First-principles data

With r2SCAN meta-GGA, we obtain for AlGa₄AsSb₄ [R3m] a frequency of the lowest Γ-point optical mode (negative values denote imaginary frequencies) of 36.05 cm^-1, a Tr(κL)/3 at room temperature of 20.25 W m⁻¹ K⁻¹, a phonon thermal conductivity κph in the plane normal to c at room temperature of 22.18 W m⁻¹ K⁻¹ and an orientation-averaged phonon thermal conductivity at room temperature for isotopically pure material of 20.64 W m⁻¹ K⁻¹.
Calculations on Ti₂HfC₃ [P3m1] with r2SCAN meta-GGA yield a frequency of the lowest Γ-point optical mode (negative values denote imaginary frequencies) of 115.7 cm^-1.
With r2SCAN meta-GGA, we obtain for FePb₂O₂F₂ [I4/mmm] a frequency of the lowest Γ-point optical mode (negative values denote imaginary frequencies) of -45.34 cm^-1.
With DFT (PBEsol), we obtain for Sc₂Te₃ [P2₁/m] a frequency of the lowest Γ-point optical mode (negative values denote imaginary frequencies) of 54.34 cm^-1.
Calculations on D022 VPd3 [I4/mmm] (-2% biaxial strain in the (001) plane) with MEAM (force field) yield a frequency of the lowest Γ-point optical mode (negative values denote imaginary frequencies) of 155.1 cm^-1.
Calculations on Cd₂BeSe₃ [P3m1] with PET-OMAD-S (machine-learned potential) yield a frequency of the lowest Γ-point optical mode (negative values denote imaginary frequencies) of 23.87 cm^-1, a Tr(κL)/3 at room temperature of 3.172 W m⁻¹ K⁻¹, a phonon thermal conductivity κph in the plane normal to c at room temperature of 3.327 W m⁻¹ K⁻¹, a lattice contribution to the c-axis thermal conductivity at room temperature of 2.863 W m⁻¹ K⁻¹ and an orientation-averaged phonon thermal conductivity at room temperature for isotopically pure material of 3.232 W m⁻¹ K⁻¹.
Calculations on Al3BN2P2 [P-4m2] (+2.4% biaxial strain in the (001) plane) with DFT-LDA yield a frequency of the lowest Γ-point optical mode (negative values denote imaginary frequencies) of 177.2 cm^-1.
Calculations on CuRbCs₄O₂Te [P4/mmm] (strained +2.25% in shear between [110] and [001]) with SevenNet-0 (machine-learned potential) yield a frequency of the lowest Γ-point optical mode (negative values denote imaginary frequencies) of 30.02 cm^-1.